{"compound": "Au7 In2 Ni2", "space_group": "Immm", "method": "MACE-MPA-0 (machine-learned potential)", "volume [Å³ per atom]": 18.2}
{"compound": "BaNi3", "space_group": "R-3m", "system": "+3% biaxial strain in the (0001) plane", "method": "TM", "D(E) averaged from about 0.2 eV below to about 0.2 eV above EF [states/eV per atom]": 1.006, "average band velocity magnitude at EF [10⁵ m/s]": 2.634}
{"compound": "Al1 In1 O3", "space_group": "R3c", "system": "-1.5% biaxial strain parallel to (0001), zero out-of-plane strain", "method": "r²SCAN", "electron band mass [m0]": 0.33}
{"compound": "cubic CaSiO3 perovskite", "experimental value": "CaSiO3 (wollastonite, P-1): refractive index = 1.65 (average index)", "method": "HSE06+BSE", "refractive index n at 589 nm with electron-hole interaction": 1.913}